argutite (germanium dioxide), N_O–F_O by DFT-HSE06 (remark: F_O–N_O(+4) may not be converged) -> pairing energy (positive = bound) for F_O^{•} + N_O^{•••} -> (F_O–N_O)^{••••} -0.48 eV
monoclinic HfO2 (P21/c), interstitial F next to interstitial H by DFT-HSE06 (remark: F_i–H_i can rearrange into a lower defect; the host may rearrange around F_i(0); F_i can rearrange into a lower defect) -> pairing energy (positive = bound) for F_i^{×} + H_i^{•} -> (F_i–H_i)^{•} 0.37 eV